Relaxed structures from a DFT study of InMe3 adsorbed on fluorinated anatase TiO2(001), with 4.7 terminal F per nm²

They can include metastable forms and reference structures, such as a clean host or a free molecule. Learned potentials proposed many of the starting structures, and made any amorphous part.

A slab (C3F12H9InO66Ti36), relaxed in r2SCAN+rVV10 with the first 57 atoms held:
127
Lattice="11.3252 0 0 0 11.3252 0 0 0 31" pbc="T T F"
F 3.768 4.335 5.008
F 7.544 4.325 5
F 11.319 4.337 5.009
F 3.769 6.906 5.009
F 7.546 6.896 5.016
F 11.319 6.907 5.008
O 3.77 1.609 5.82
O 7.545 1.607 5.821
O 11.318 1.609 5.819
O 3.769 9.633 5.819
O 7.543 9.63 5.817
O 11.322 9.633 5.818
Ti 3.769 3.296 6.407
Ti 7.545 3.295 6.405
Ti 11.319 3.296 6.407
Ti 3.769 7.946 6.407
Ti 7.545 7.944 6.408
Ti 11.32 7.946 6.406
Ti 3.769 11.283 6.59
Ti 7.544 11.28 6.59
Ti 11.319 11.283 6.589
O 1.882 3.5 6.858
O 5.658 3.503 6.857
O 9.432 3.503 6.857
O 1.882 7.74 6.858
O 5.657 7.74 6.858
O 9.433 7.743 6.859
O 1.882 11.284 6.949
O 5.657 11.283 6.949
O 9.432 11.28 6.949
O 3.77 3.715 8.383
O 7.545 3.715 8.383
O 11.32 3.714 8.383
O 3.77 7.529 8.384
O 7.545 7.529 8.384
O 11.32 7.528 8.384
O 3.769 11.283 8.504
O 7.545 11.282 8.504
O 11.319 11.285 8.504
Ti 1.884 3.74 8.813
Ti 5.659 3.74 8.813
Ti 9.433 3.74 8.813
Ti 1.882 7.504 8.814
Ti 5.657 7.505 8.814
Ti 9.433 7.505 8.814
Ti 1.882 11.285 8.899
Ti 5.657 11.286 8.899
Ti 9.432 11.286 8.899
O 1.883 5.622 9.229
O 5.657 5.622 9.229
O 9.433 5.622 9.229
O 1.882 1.847 9.27
O 5.657 1.847 9.27
O 9.431 1.847 9.27
O 1.881 9.396 9.271
O 5.657 9.396 9.271
O 9.433 9.396 9.272
O 1.883 3.741 10.803
O 5.626 3.741 10.802
O 9.464 3.741 10.802
O 1.882 7.501 10.849
O 5.65 7.499 10.846
O 9.44 7.499 10.846
O 1.883 11.286 10.86
O 5.639 11.291 10.855
O 9.45 11.291 10.855
Ti 1.882 1.867 11.191
Ti 5.655 1.864 11.193
Ti 9.434 1.864 11.192
Ti 1.882 5.625 11.26
Ti 5.667 5.624 11.262
Ti 9.423 5.624 11.263
Ti 1.882 9.372 11.287
Ti 5.681 9.37 11.285
Ti 9.409 9.37 11.285
O 0 1.861 11.588
O 3.765 1.861 11.588
O 7.545 1.889 11.572
O 7.545 5.532 11.648
O 7.545 9.442 11.637
O 0 5.574 11.691
O 3.764 5.574 11.691
O 0.001 9.415 11.726
O 3.763 9.415 11.726
O 5.652 1.877 13.147
O 9.438 1.876 13.147
O 1.882 1.896 13.152
O 1.882 5.441 13.229
O 5.649 5.508 13.232
O 9.441 5.508 13.233
O 1.882 9.568 13.276
O 5.661 9.593 13.251
O 9.428 9.593 13.252
Ti 3.771 1.873 13.489
Ti 7.545 1.939 13.47
Ti 11.319 1.873 13.49
F 7.545 7.451 13.563
Ti 3.769 5.22 13.659
Ti 11.319 5.22 13.659
Ti 7.544 5.48 13.674
Ti 3.773 9.835 13.683
Ti 7.545 9.775 13.709
Ti 11.316 9.835 13.683
O 7.545 3.659 14.047
O 7.544 0.178 14.144
O 0.003 0.206 14.242
O 3.762 0.207 14.242
O 3.784 3.539 14.255
O 11.305 3.539 14.256
F 0.008 6.261 15.078
F 3.757 6.261 15.078
F 3.849 8.858 15.148
F 11.239 8.856 15.147
F 7.537 5.821 15.546
H 6.609 8.454 15.604
H 8.479 8.458 15.608
C 7.542 9.008 15.722
H 7.539 9.797 16.468
H 4.886 7.003 17.006
H 10.202 7.027 16.996
In 7.544 7.078 17.377
C 9.602 6.926 17.899
C 5.487 6.957 17.912
H 5.286 6.023 18.434
H 9.8 5.959 18.36
H 9.868 7.715 18.601
H 5.224 7.791 18.563

The free adsorbate (C3H9In), relaxed in r2SCAN+rVV10:
13
C3H9In
In 0.002 -0.004 0.004
C 1.877 -0.798 0.75
H 1.729 -1.465 1.598
H 2.539 0.016 1.051
H 2.382 -1.352 -0.044
C 0.01 1.516 -1.544
H 1.009 1.908 -1.724
H -0.652 2.34 -1.271
H -0.368 1.089 -2.475
C -1.885 -0.721 0.797
H -2.713 -0.509 0.121
H -1.845 -1.794 0.989
H -2.087 -0.223 1.748
